Crystal  Space group  Case  Theory  Remark  Surface formation energy [J/m2]
YMoN3  C2/c  (100) surface  r2SCAN meta-GGA  -  1.59
ZnSnAsP(111) slab  Cc  -  r2SCAN+rVV10  -  0.96
Mg<sub>3</sub>CdSe<sub>4</sub>(120) slab  Pmn2<sub>1</sub>  -  r2SCAN+rVV10  -  0.55
AgGaSnS<sub>4</sub>(001) slab  I-4  -  r2SCAN+rVV10  may be polar  0.66
V<sub>4</sub>AlC<sub>3</sub> MAX phase(10-11) slab  -  -  r2SCAN meta-GGA  -  2.39
TiWRe(131) slab  Cmcm  -  r2SCAN meta-GGA  -  3.22
Cu<sub>2</sub>HgGeTe<sub>3</sub>S(111) slab  Cm  -  r2SCAN+rVV10  -  0.48
Ba<sub>4</sub>InBi<sub>4</sub>(210) slab  P-43n  -  r2SCAN meta-GGA  -  0.43
Sr5Si7  P-62m  (30-32) surface  r2SCAN+rVV10  -  0.79
Ba4In2Te2S5  P4/mbm  (110) surface  r2SCAN+rVV10  -  0.67
S(01-12) slab  R-3  -  r2SCAN+rVV10  -  0.16
Sr<sub>2</sub>MnGaO<sub>5</sub>(110) slab  Ima2  -  r2SCAN meta-GGA  may be polar  1.30